formula  space group  functional  formation energy [eV per atom]
Cl2H6NP  C2/m  r2SCAN+D4  -0.5